First-principles data

alpha-Al₂O₃, Cu-C pair (Cuᵢ–C_O), charge +1, spin 1, about C1 symmetry, nucleus: Cu with 1 C at 1.89 Å, 5 O at 1.98 to 2.11 Å and 2 Al at 2.21 to 2.27 Å, part of the defect, 1.89 Å from the atom with the most spin | r2SCAN on HSE06 geometries (remark: transition-metal guests' couplings missed their lab check; the orbital term is left out, and may be large) | axial ⁶³Cu hyperfine coupling b (A∥ = a + 2b): 102 MHz
α-cristobalite SiO2(101) with 4.9 single silanols per nm², band of the Si-O stretch of OH bonded to Hf and Si (one mode per cell) at the reacting site after the step O-HfCl3* + NH3 → O-HfCl2(NH2)* + HCl (earlier: HfCl4 binds at O-H and loses Cl as HCl), 1.6 nm² cell | DFT (PBEsol) (remark: not checked against measurements; another conformer than in r2SCAN+rVV10; the product may have lower forms; rough, from few k-points) | infrared intensity (per cell, summed over both in-plane directions): 190 km/mol
amorphous indium zinc oxide with an atomic In:Zn ratio of 1:5, O atom (bonded to 1 In and 3 Zn; 2.72 Å from the defect) at an O vacancy holding one H (charge -1; as H on metal; the missing O was bonded to 2 In and 2 Zn; nearest metals Zn at 1.8 Å, Zn at 2.0 Å, In at 2.3 Å, In at 2.7 Å and Zn at 3.4 Å) | DFT (r2SCAN) (remark: not checked against measurements; a learned potential made the glass; it may ionize in a larger cell; metals trap two of the electrons, and in HSE06 such forms are almost never as stable as charge +1; without the cell's charged background, about 0.2 eV higher per unit of positive charge; with the core hole its sign may differ) | initial-state O 1s binding-energy shift (relative to its element's mean in the defect-free film): 0.35 eV | initial-state O 1s binding-energy shift (relative to the same atom without the defect): 0.03 eV
wurtzite ZnO with Cd on 25% of the cation sites, (0001) film at +1% biaxial strain, one quasi-random Zn36Cd12O48 cell, uniform polarization reversal through the layered hexagonal structure | r2SCAN+rVV10 (remark: this method missed its lab check; real films switch at far lower fields) | intrinsic coercive field from the path's steepest slope (forward): 21.6 MV/cm | intrinsic coercive field from the path's steepest slope (backward): 21.7 MV/cm